DFT (PBE) run on Li2PdP2O7 (space group Imma, No. 74) finished: effective mass of electrons = 3.44 m0
RPBE run on RbCa4AsO3 (space group P-6m2, No. 187) finished: effective mass of electrons = 0.41 m0
r2SCAN meta-GGA run on ordered ZnSe0.5Te0.5 (space group P3m1, No. 156) finished: effective mass of electrons = 0.13 m0
r2SCAN meta-GGA run on CdZnS2 (space group P3m1) finished: effective mass of electrons = 0.18 m0
r2SCAN+rVV10 run on HfZrGe2O8 (space group I-4m2, No. 119) finished: effective mass of electrons = 0.51 m0
RPBE run on ScSn2NbO6 (space group Amm2, No. 38) (remark: doubtful) finished: effective mass of electrons = 0.43 m0
GLLB-SC run on Sc3In2AlN6 (space group C2/m, No. 12), ε_biax = +3% in the (001) plane finished: effective mass of electrons = 0.30 m0
GFN1-xTB (tight binding) run on ordered MoS0.25Se1.75 (space group P3m1, No. 156), ε_biax = -1.5% in the (0001) plane (remark: doubtful: it relaxed to a cell whose proportions differ from the given one's by over 8%) finished: effective mass of electrons = 0.94 m0
DFT-LDA run on scheelite-type NaO4I finished: effective mass of electrons = 0.51 m0
DFT (PBEsol) run on InNbC2 (space group P63mc, No. 186), ε_biax = -1.5% in the (0001) plane finished: effective mass of electrons = 0.43 m0
WC run on CsRbH2 (space group R-3m) (remark: doubtful) finished: effective mass of electrons = 0.48 m0
revPBE run on Cu2AlGaO4 (space group P312, No. 149) finished: effective mass of electrons = 0.56 m0
PBE+D4 run on ZnSiO3 (space group Cm, No. 8), ε_biax = +1% in the (001) plane finished: effective mass of electrons = 0.31 m0
DFT (PBE) run on ZnHfO3 (space group R3c) finished: effective mass of electrons = 0.40 m0
DFT (PBEsol) run on ordered Mg0.5Cd0.5Te (space group R3m, No. 160) finished: effective mass of electrons = 0.11 m0
DFT (PBE) run on BaCu2O2 (space group I41/amd), -4.5% biaxial strain in the (100) plane finished: effective mass of electrons = 0.33 m0